Simulation summary

a-In–Ga–Zn–O with cation ratio In:Ga:Zn = 4:1:1, O atom (of a hydroxyl; neighbours In at 2.18 Å (which has 6 O), In at 2.21 Å (6 O); H at 0.980 Å; 0.98 Å from the defect) at interstitial H (charge -1; as a hydroxyl; nearest metals In at 2.3 Å, Zn at 2.4 Å, In at 2.6 Å, In at 2.7 Å and In at 3.4 Å)
functional: r2SCAN ΔSCF
remark: a learned potential made the glass; it may ionize in a larger cell; metals trap two of the electrons, and in HSE06 such forms are almost never as stable as charge +1; includes a lasting rearrangement of the glass; without the cell's charged background, about 0.2 eV higher per unit of positive charge
O 1s XPS binding energy shift vs. the mean over O atoms in the defect-free film: 0.93 eV

Mn solute at the (11-22)[1-100] STGB in hcp Ru, on Ru sites, solute coverage 1.06 atoms/nm²
functional: PBEsol + Landauer transport
remark: the same calculation in r2SCAN missed its lab check on pure metals' clean boundaries; the functionals differ widely on the added resistance; what a magnetic solute adds depends strongly on the functional; may not be converged
increase in resistance-area product over the clean boundary: 0.036 fΩ m²
RA: 0.429 fΩ m²
average reflection probability R: 41.8 %
Landauer conductance per unit area: 0.9736 ×10¹⁵ S/m²

bare tungsten(110), reaction Hf(NMe2)4 → Hf(NMe2)3* + NMe2* (Hf(NMe2)4 = tetrakis(dimethylamido)hafnium) at a full inhibitor layer of HCOOH (bound by HCOOH → CHO2* + ½ H2; 7.4 per nm²), less one molecule per cell,, in-plane cell area 1.48 nm²
functional: rev-vdW-DF2//r2SCAN+rVV10
remark: not checked against measurements; the inhibitors move aside, over an unknown barrier
ETS relative to the separated reactants: 1.05 eV
activation barrier relative to the adsorbed state: 1.78 eV
ΔETS = ETS(with inhibitor) − ETS(without inhibitor), best site on each surface: 4.05 eV
reaction energy from the separated reactants to the adsorbed products: 0.14 eV

amorphous SiO2 on amorphous InGaZnO4, O vacancy with added 2 F (charge 0; 1.3 Å into the amorphous InGaZnO4 from the interface; nearest its centre are F at 1.1 Å, F at 1.3 Å and In at 2.3 Å) in a stack
functional: PBEsol on HSE06 geometries
remark: atoms' shifts narrowly missed their lab check; one small model of the interface
initial-state shift in the 3d binding energy of one indium atom caused by the defect centered 3.6 Å away: 0.15 eV
defect-induced ΔEB(O 1s) (initial state, one atom 3.7 Å from the defect center, lower of 2 distinct values there): -0.25 eV
defect-induced O 1s core-level binding energy shift (initial-state approximation, single atom at 3.7 Å from the defect centre, higher-valued of 2 groups there): -0.18 eV
initial-state shift in the 2p binding energy of one gallium atom caused by the defect centered 3.7 Å away: -0.10 eV
initial-state shift in the 2p binding energy of one zinc atom caused by the defect centered 3.7 Å away: 0.02 eV
initial-state shift in the 1s binding energy of one oxygen atom caused by the defect centered 4.3 Å away: -0.19 eV

isolated system of one neutral boron atom and one neutral strontium atom, lowest-energy electronic state found
functional: scalar-relativistic r2SCAN
HOMO energy at 0.4 Å: -3.50 eV
HOMO energy at 0.45 Å: -3.55 eV
HOMO energy at 0.5 Å: -3.73 eV
HOMO energy at 0.6 Å: -3.86 eV
HOMO energy at 0.7 Å: -4.58 eV
HOMO energy at 0.8 Å: -4.32 eV

gas-phase reaction Y(NMe2)3 + H2O → Y(NMe2)2(OH) + HNMe2
functional: CCSD(T)//PBE0-D3(BJ)
remark: not checked against measurements
enthalpy of reaction at 298 K: -73.2 kJ/mol

3R-MoS2 [R3m], Y on Mo's site
functional: HSE06
remark: not checked against measurements
most positive stable charge state: 0.00 e

gaseous SbOF3⁻, doublet, anion of: trifluorooxoantimony
functional: ωB97X-D3(BJ)
ZPE correction: 0.199 eV
lowest harmonic wavenumber ν̃_min: 68 1/cm
maximum harmonic vibrational wavenumber: 773 1/cm

alpha-quartz silicon dioxide, Sn incorporated on the Si sublattice adjacent to a native O interstitial, charge 0, atom: Sn with 5 O at 1.92 to 2.39 Å, part of the defect
functional: PBEsol ΔSCF on r2SCAN geometries
remark: such values missed their lab check, which had only other elements
Sn 3d binding energy minus that of tin substituting for silicon in charge state 0: 0.00 eV

a-In–Ga–Zn–O with cation ratio In:Ga:Zn = 2:1:2, O atom (bonded to 4 Zn; 3.86 Å from the defect) at interstitial H (charge -1; as a hydroxyl; nearest metals Zn at 2.4 Å, In at 2.5 Å, Zn at 2.7 Å, Zn at 2.7 Å and In at 2.9 Å)
functional: r2SCAN
remark: such values missed their lab check; a learned potential made the glass; metals trap two of the electrons, and in HSE06 such forms are almost never as stable as charge +1; includes a lasting rearrangement of the glass
¹⁷O quadrupole coupling constant (C_Q): 2.96 MHz
quadrupole asymmetry parameter η: 0.80

gaseous GaF2(py), name: difluoro(pyridine)gallium
functional: ωB97M-V//ωB97X-D3(BJ)
remark: not checked against measurements
IP_ad: 6.38 eV

amorphous In-Ga-Zn oxide (In:Ga:Zn = 5:1:6), O atom (bonded to 2 In and 2 Zn at 1.94 to 2.23 Å), defect-free, quenched sample 4
functional: LAK on r2SCAN geometries
remark: such values missed their lab check; a learned potential made the glass
¹⁷O quadrupole coupling constant (C_Q): 1.62 MHz